strontium lanthanum bismuth oxide (Sr<sub>2</sub>LaBiO<sub>6</sub>) (P2<sub>1</sub>/c, #14)
functional: r2SCAN+rVV10
net spin moment: 0.00 μB/atom

AlPSZn (Pca2<sub>1</sub>, #29)
functional: r²SCAN
net spin moment: 0.00 μB/atom

intermetallic AuZnAl (Fddd, #70)
functional: r²SCAN
net spin moment: 0.00 μB/atom

Lu<sub>2</sub>S<sub>2</sub>Se (Immm, #71)
functional: r2SCAN+rVV10
net spin moment: 0.00 μB/atom

intermetallic Pr<sub>2</sub>Co<sub>2</sub>Al (Immm, #71)
functional: GGA-PBEsol
remark: 4f moments left out
net spin moment: 0.00 μB/atom

zirconium cobalt arsenide (Zr<sub>2</sub>CoAs) (P2<sub>1</sub>/m, #11)
functional: r²SCAN
net spin moment: 0.00 μB/atom

intermetallic Mn<sub>2</sub>Fe<sub>3</sub>Ga<sub>3</sub> (Pmmm, #47)
functional: r²SCAN
net spin moment: 0.00 μB/atom

Cu<sub>2</sub>Se<sub>3</sub>Si (Cc, #9)
functional: r²SCAN
net spin moment: 0.00 μB/atom

Nd2Au2Zn15 (R-3m)
functional: r²SCAN
remark: 4f moments left out
net spin moment: 0.00 μB/atom

Be<sub>2</sub>GeO<sub>4</sub> (R-3, #148)
functional: r²SCAN
net spin moment: 0.00 μB/atom

intermetallic Er<sub>2</sub>Pd<sub>5</sub>Au<sub>5</sub> (C2/m, #12)
functional: r²SCAN
remark: 4f moments left out
net spin moment: 0.00 μB/atom

lithium magnesium gallium fluoride (LiMgGaF<sub>6</sub>) (P4<sub>2</sub>nm, #102)
functional: r2SCAN+rVV10
net spin moment: 0.00 μB/atom

AlBCu<sub>2</sub>S<sub>4</sub> (I-4, #82)
functional: r2SCAN+rVV10
net spin moment: 0.00 μB/atom

Mg26SnSe27 (Fm-3m)
functional: B3LYP
net spin moment: 0.00 μB/atom

rhodium gallium germanide (RhGaGe) (P2<sub>1</sub>/m, #11)
functional: r²SCAN
net spin moment: 0.00 μB/atom

intermetallic LaRhGa<sub>3</sub> (I4mm, #107)
functional: r²SCAN
net spin moment: 0.00 μB/atom

KNaBi2Ti4O12 (R3)
functional: r²SCAN
net spin moment: 0.00 μB/atom

B<sub>2</sub>BaO<sub>7</sub>Sb<sub>2</sub> (R32, #155)
functional: r2SCAN+rVV10
net spin moment: 0.00 μB/atom

MgZrF6 (Fm-3m)
functional: r2SCAN0
net spin moment: 0.00 μB/atom

intermetallic Ba<sub>3</sub>Sn<sub>5</sub> (Cmcm, #63)
functional: GGA-PBEsol
net spin moment: 0.00 μB/atom

Ca2Mg2P3 (C2/m)
functional: r2SCAN+rVV10
net spin moment: 0.00 μB/atom

SrYCuTe3 (Cmcm, no. 63)
functional: HSE
net spin moment: 0.00 μB/atom

lead magnesium titanium oxide (PbMg<sub>16</sub>Ti<sub>7</sub>O<sub>32</sub>) (C2, #5)
functional: r2SCANh
net spin moment: 0.00 μB/atom

ordered CaZr<sub>0.5</sub>Ti<sub>0.5</sub>GeO<sub>5</sub> (P-1, #2)
functional: r²SCAN
net spin moment: 0.00 μB/atom